With r2SCAN+U, we obtain for Tl2Cu3(SeO3)6 [P-1] a calculated Kane energy of the transition across the least direct gap of 0.31 eV, a calculated height of the onset of absorption above the band gap of 0.10 eV, a birefringence at 589 nm of 0.407 and a refractive index at 589 nm of 2.36.
Calculations on HoAl3 [Pm-3m] with r2SCAN, with independent particles yield a film's extinction coefficient k at 193 nm of 2.44, a film's refractive index n at 193 nm of 0.91 and a thickness for an optical density of 3 at 193 nm of 46 nm.
Calculations on Mg2CdZn2S5 [I-4m2] with r2SCAN+rVV10 yield a formation energy of -1.19 eV per atom.
With DFT-HSE06, we obtain for CrSeBr [Pmmn] a calculated least direct gap of 1.07 eV.
Calculations on K5Li3Ti8O8(AsO4)8 [P1] with r2SCANh yield a formation energy of -2.35 eV per atom.
Calculations on the (10-10) face of NiAs-type PtSn with DFT-r2SCAN yield a work function of 4.45 eV.
With r2SCAN+rVV10, we obtain for Sc3AsTe2 [R-3m] a shear modulus of 47 GPa and a Young's modulus of 118 GPa.
Calculations on the (100) face of Zn2SnGeN4 [Pc] with DFT-r2SCAN yield a surface energy of 1.73 J/m².